{"formula": "alpha-quartz SiO2", "sg": "P3_221, trigonal", "case": "nitrogen–phosphorus defect pair (NO–PSi), charge -1, spin 1/2, about C1 symmetry, nucleus: O with 1 Si at 1.61 Å and 1 P at 1.65 Å, 1.65 Å from the atom with the most spin", "xc": "DFT-HSE06", "remark": "this charge is never the stable one", "principal ¹⁷O hyperfine value (smallest in size) [MHz]": -44.9, "principal ¹⁷O hyperfine value (middle in size) [MHz]": -44.9, "principal ¹⁷O hyperfine value (largest in size) [MHz]": -51.2, "core-polarization part of the isotropic ¹⁷O hyperfine coupling [MHz]": 0.22}
{"formula": "adsorbate-free Si(100) with buckled Si-Si dimers in a p(2×2) arrangement", "case": "S atom (bonded to O and 2 Cl) of intact adsorbed SOCl2, coverage 0.85 × 10¹⁴ cm⁻²", "xc": "r2SCAN ΔSCF on r2SCAN+rVV10 geometries", "remark": "its lab check passed, but had no case like this; at best metastable, as a reacted form is lower; a bond of the surface opens; less sure, as electrons probably drifted into a level that the hole pulls down", "core-level S 2p3/2 binding energy (from the vacuum level of the adsorbate-free surface, calibrated to one measured line) [eV]": 168.29}
{"formula": "amorphous Al2O3 with 7.2 OH/nm²", "case": "reaction O-H* + Ru(tmm)(CO)3 → O-Ru(CO)3(tmm·H)* (Ru(tmm)(CO)3 = tricarbonyl(trimethylenemethane)ruthenium) at a full inhibitor layer of acetylacetone (enol) (bound by Hacac + OH* → C5H7O2* + H2O; 3.6 per nm²), less one molecule per cell,, simulation cell cross-section 1.11 nm²", "xc": "r2SCAN+rVV10", "remark": "not checked against measurements; one patch of a glass that a learned potential made; the slab has a lower form", "reaction energy (from the separated reactants to the adsorbed products) [eV]": 0.31}
{"formula": "SiBrI(a) → SiI(a) + Br(a) on the Si-terminated (112) face of the tetragonal polymorph of WSi2", "xc": "RPBE//rev-vdW-DF2", "activation barrier from the adsorbed reactant [eV]": 0.29}
{"formula": "Rh", "sg": "Fm-3m, cubic", "case": "freestanding 0.67 nm thick membrane with (110) surface orientation, made, 5-atomic-layer-thick film", "xc": "DFT-r2SCAN", "remark": "magnetic here, unlike the bulk, perhaps spuriously", "relaxed interlayer spacing (layers 1 and 2 from the top) [Å]": 1.169, "relaxed interlayer spacing (layers 2 and 3 from the top) [Å]": 1.401, "relaxed interlayer spacing (layers 3 and 4 from the top) [Å]": 1.401}
{"formula": "amorphous multicomponent oxide with In, Ga and Zn cations in a mole ratio of 2:3:1", "case": "O atom (bonded to 2 In and 2 Zn; 3.50 Å from the defect) at an O vacancy holding one H (charge -1; as H on metal; the missing O was bonded to 2 In, 1 Ga and 1 Zn; nearest metals In at 1.5 Å, In at 1.8 Å, In at 2.6 Å, In at 2.8 Å and Ga at 3.4 Å)", "xc": "HSE06 on r2SCAN geometries", "remark": "such values missed their lab check; a learned potential made the glass; metals trap two of the electrons, and in HSE06 such forms are almost never as stable as charge +1; the sign means little, as η is near 1", "quadrupole coupling C_Q of ¹⁷O [MHz]": 1.47}
{"formula": "wurtzite GaN alloyed with Sr and Sn at 8.33% and 8.33% of the cation sites, respectively", "case": "relaxed lattice parameters and positions (zero stress), one Ga40Sr4Sn4N48 SQS, no configurational averaging", "xc": "r2SCAN+rVV10", "effective coordination number of Ga": 3.9, "mean bond length of Ga [Å]": 1.956, "effective coordination number of Sr": 4.0, "mean bond length of Sr [Å]": 2.383, "effective coordination number of Sn": 4.1, "mean bond length of Sn [Å]": 2.076}
{"formula": "one Al atom on free-standing pristine monolayer 1H-MoS2, at 2% biaxial tension", "xc": "r2SCAN+rVV10", "remark": "this method missed its lab check", "binding energy (at its deepest site, against the free atom, positive if bound) [eV]": 1.89, "energy relative to the free atom (at the transition state for passing through) [eV]": 0.85, "energy relative to bulk Al (at its deepest site) [eV]": 1.84, "energy relative to bulk Al (at the transition state for passing through) [eV]": 4.59}
{"formula": "amorphous multicomponent oxide with In, Ga and Zn cations in a mole ratio of 4:1:1", "case": "In atom (neighbours O at 2.09, 2.10, 2.12, 2.16 and 2.22 Å; nearest metal Zn at 3.12 Å; 2.29 Å from the defect) at an O vacancy (charge +2; the missing O was bonded to 4 In; nearest metals In at 2.3 Å, In at 2.3 Å, In at 2.5 Å, In at 2.6 Å and Ga at 3.7 Å)", "xc": "HSE06 ΔSCF on r2SCAN geometries", "remark": "not checked against measurements; a learned potential made the glass; without the cell's charged background, about 0.2 eV higher per unit of positive charge", "core-level In 3d binding-energy shift (relative to its element's mean in the defect-free film) [eV]": 0.48}
{"formula": "La–Si co-doped polar o-phase Hf0.5Zr0.5O2 (Pca2_1) with La on 12.5% and Si on 6.25% of cation sites, compensated by vacancies on 3.12% of O sites", "case": "fully relaxed, one Hf13Zr13La4Si2O62 special quasirandom structure (SQS), single-domain, x_1 along the long axis and x_3 along P, with P referenced to fluorite", "xc": "DFT-PBEsol", "remark": "not checked against measurements", "piezoelectric constant d31 [pm/V]": -2.4, "piezoelectric constant d32 [pm/V]": -3.9, "piezoelectric constant d15 [pm/V]": 1.7, "piezoelectric constant d24 [pm/V]": 10.2}
{"formula": "N2/(2×2)-O/Ru(0001) with a quarter monolayer of hcp-site O", "case": "molecular adsorption, coverage 0.99 nm⁻²", "xc": "RPBE", "shortest bond from adsorbate N to surface Ru [Å]": 2.01}
{"formula": "AlN(10-10), bare before modification, with each of 2.2 N per nm² replaced by 3 Br", "case": "0.93 nm^2 surface supercell", "xc": "r2SCAN+rVV10", "remark": "from a provisional projection", "mean ICOHP of the intact back bonds to N before the modification (surface Al bonded to 1 Br of the added atoms) [eV]": -6.08, "mean ICOHP of the intact back bonds to N after the modification (surface Al bonded to 1 Br of the added atoms) [eV]": -5.69}